amorphous Ga-Zn oxide (Ga:Zn = 5:1), Ga atom (bonded to 5 O; 2.08 Å from the defect) at an O vacancy with one H 3.9 Å away (charge -1; as H on metal; the missing O was bonded to 2 Ga and 2 Zn; the metals nearest to the vacant site are Ga at 1.4 Å, Ga at 1.7 Å, Ga at 2.1 Å, Ga at 3.0 Å and Ga at 3.6 Å) / LAK on r²SCAN geometries (remark: such values missed their lab check; a learned potential made the glass; metals trap two of the electrons) / C_Q (e²qQ/h) of ⁷¹Ga: -19.3 MHz
a-Ga2O3, Ga atom (bonded to 4 O; 3.58 Å from the defect) at an O vacancy (charge +2; the missing O was bonded to 3 Ga; nearest metals Ga at 1.6 Å, Ga at 2.0 Å, Ga at 2.1 Å, Ga at 3.6 Å and Ga at 3.6 Å) / HSE06 on r²SCAN geometries (remark: such values missed their lab check; a learned potential made the glass; includes a lasting rearrangement of the glass) / C_Q (e²qQ/h) of ⁷¹Ga: 10.7 MHz
a-InGaO (In:Ga = 1:1), Ga atom (bonded to 4 O at 1.85 to 1.90 Å) (the lower in coupling of 2 such), defect-free quenched configuration #7 / r²SCAN with semicore states (remark: such values missed their lab check; a learned potential made the glass) / C_Q (e²qQ/h) of ⁷¹Ga: 14.0 MHz
amorphous Ga-Zn oxide (Ga:Zn = 1:2), Ga atom (bonded to 4 O; 2.46 Å from the defect) at interstitial H (charge +1; as a hydroxyl; nearest metals Zn at 2.3 Å, Zn at 2.4 Å, Ga at 2.5 Å, Zn at 2.5 Å and Zn at 2.5 Å) / HSE06 on r²SCAN geometries (remark: such values missed their lab check; a learned potential made the glass) / C_Q (e²qQ/h) of ⁷¹Ga: -13.1 MHz